Calculated properties

1. Sc2S3 (Fddd), (001) in-plane biaxial strain of +2.4%: r2SCAN+D3(BJ) hole mass (harmonic mean over directions) 0.444 m_e, energy relative to the unstrained cell 9.769 meV/atom, mean in-plane stress, positive in tension 3.002 GPa
2. Ga5P2AsSb2 (I-4m2), (001) in-plane biaxial strain of -3%: r2SCAN meta-GGA hole mass (harmonic mean over directions) 0.139 m_e, energy relative to the unstrained cell 17.23 meV/atom, mean in-plane stress, positive in tension -3.933 GPa
3. HgMg2Zn2SeTe4 (Cm), (010) in-plane biaxial strain of -1%: r2SCAN meta-GGA hole mass (harmonic mean over directions) 0.272 m_e, energy relative to the unstrained cell 1.619 meV/atom, mean in-plane stress, positive in tension -0.820 GPa
4. HfZrSi2O8 (Pm): DFT (PBEsol) (remark: doubtful) hole mass (harmonic mean over directions) 3.025 m_e
5. K2CaPbI6 (Fm-3m): DFT (PBEsol) (remark: doubtful) hole mass (harmonic mean over directions) 1.006 m_e
6. CsMg4PAs2 (P4/mmm): DFT (PBEsol) hole mass (harmonic mean over directions) 1.040 m_e, shear modulus (Hill average) 20.72 GPa, Young's modulus (Hill average) 50.40 GPa, elastic constant C11 83.04 GPa, elastic constant C12 15.41 GPa
7. BaCaCu4O6 (P21/m): r2SCAN meta-GGA (remark: doubtful: two programs disagree under PBEsol) hole mass (harmonic mean over directions) 1.226 m_e
8. Cd2HgS2Te (Cm): r2SCAN meta-GGA hole mass (harmonic mean over directions) 0.169 m_e
9. Ga2AlB2N5 (Imm2): DFT (PBEsol) (remark: doubtful) hole mass (harmonic mean over directions) 0.808 m_e
10. LiICl2 (P63/mmc), P = 2 GPa: vdW-DF-cx hole mass (harmonic mean over directions) 0.733 m_e
11. PbPdSe2O6 (C2/c): r2SCAN meta-GGA hole mass (harmonic mean over directions) 1.605 m_e
12. KVSe2 (P63/mmc): WC hole mass (harmonic mean over directions) 0.987 m_e
13. LaI3, 2D sheet: DFT (PBEsol) hole mass (harmonic mean over directions) 0.450 m_e
14. C24H22N2O4 (P-1), P = 1.5 GPa: PBEsol+D3 hole mass (harmonic mean over directions) 1.670 m_e
15. C6H5FN2O2 (P21/c): HSE06+D3 (remark: doubtful) hole mass (harmonic mean over directions) 2.121 m_e
16. MgAl2Se4 (Aem2): r2SCAN meta-GGA hole mass (harmonic mean over directions) 1.219 m_e, energy relative to the I-4 order 19.90 meV/atom